According to ωB97X-D3(BJ), gaseous Ti(NEt2)4⁻ (doublet, anion of: tetrakis(diethylamido)titanium) has a net atomic charge of titanium in the Hirshfeld scheme of 0.41 e, a Hirshfeld charge on each diethylamido ligand of -0.35 e, a Hirshfeld spin population on the Ti atom of 0.88 and a Hirshfeld spin population on each diethylamido ligand of 0.03.